Calculated properties

Crystal  Space group  Functional  Remark  Result
Zr2TiO6  P-1  r2SCAN  -  formation enthalpy -3.55 eV atom⁻¹
K3Ir2O6F3  R-3c  r2SCAN  -  bulk modulus K 32 GPa
HfSb  P213  r2SCAN  -  average volume per atom 22.1 A^3/atom
RhZn3Sb3  P21/m  r2SCAN+rVV10  -  total magnetic moment per atom 0.00 μB per atom
Cs3OsO6  P63/mmc  r2SCAN  -  maximum atomic magnetic moment μ_max 0.95 Bohr magnetons; saturation magnetic polarisation Js 0.00 T; lowest energy among non-FM spin configurations, referenced to FM -16 meV per magnetic atom
AgPdNbO4  Pmna  r2SCAN  -  total magnetic moment per atom 0.00 μB per atom
CdSn3As2  P3m1  r2SCAN+rVV10  -  rigidity modulus 18 GPa; Young's modulus (Y) 48 GPa
Th11Os14Ta4B2O20  I4/mmm  r2SCAN  -  formation enthalpy -2.54 eV atom⁻¹
ZnNi2O4  I41/amd  a test of r2SCAN+U's magnetic order (no splitting calculated)  not an altermagnet, but too close in energy to one to be ranked  mean altermagnetic spin-splitting energy calculated with the HSE06 hybrid functional 0.000 eV
Y2Si3O3N4 melilite  -  r2SCAN  -  calculated density 4.30 g cm⁻³; energy above the lowest-energy combination of other phases 26 meV/atom; cohesive energy Ec 6.50 eV atom⁻¹
ZnMo2O6  P321  r2SCAN  -  average volume per atom 10.7 A^3/atom
Ni2In2O5  P-3m1  r2SCAN+U  -  maximum atomic magnetic moment μ_max 1.69 Bohr magnetons; saturation magnetic polarisation Js 0.00 T; lowest energy among non-FM spin configurations, referenced to FM -46 meV per magnetic atom
CuIn3Te5  P1  r2SCAN+rVV10  -  average volume per atom 33.1 A^3/atom
ScSiO3  Fd-3m  r2SCAN  -  formation enthalpy -3.02 eV atom⁻¹
ZrSbAs  Pnma  r2SCAN+rVV10  -  calculated density 7.46 g cm⁻³; energy above the lowest-energy combination of other phases 89 meV/atom; cohesive energy Ec 4.76 eV atom⁻¹; electronic DOS g(EF) 0.17 per eV per atom
Li3FeN2  Pmma  HSE06  -  computed direct gap Eg^dir 3.06 eV